First-principles data

- Ag2BrCl (R-3m): vdW-DF-cx magnetic moment 0.00 μB per atom
- monoclinic AlWO4 (aluminum tungsten oxide) (C2/m): r²SCAN+rVV10 magnetic moment 0.00 μB per atom
- cubic BaSrHfZrO6 (F-43m): HSE magnetic moment 0.00 μB per atom
- trigonal TlBiSeF2 (P3m1): r²SCAN+rVV10 magnetic moment 0.00 μB per atom
- TaReO6 (P1): r²SCAN magnetic moment 0.00 μB per atom
- HfSeS2 (Pm): r²SCAN+D4 magnetic moment 0.00 μB per atom
- orthorhombic Lu(NO2)Cl2 (Amm2): rev-vdW-DF2 magnetic moment 0.00 μB per atom
- orthorhombic CsNaZrTe3 (cesium sodium zirconium telluride) (Cmcm): r²SCAN magnetic moment 0.00 μB per atom
- cubic MgPd6BSb (F-43m): r²SCAN magnetic moment 0.00 μB per atom
- tetragonal Cs2TlH2 (cesium thallium hydride) (P4/nmm): r²SCAN magnetic moment 0.00 μB per atom
- orthorhombic AgBiSeS (Cmc2_1): r²SCAN+D4 magnetic moment 0.00 μB per atom
- rhombohedral K2SnGeBr6 (R3): r²SCAN+rVV10 magnetic moment 0.00 μB per atom
- orthorhombic Na2SrGeO4 (Cmc2_1): r²SCAN magnetic moment 0.00 μB per atom
- rhombohedral Sb2Se3 (R-3m): optB86b-vdW magnetic moment 0.00 μB per atom
- SrPd2Ga2 (I4/mmm): GGA-PBEsol magnetic moment 0.00 μB per atom
- rhombohedral InTiS2 (indium titanium sulfide) (R-3m): r²SCAN magnetic moment 0.00 μB per atom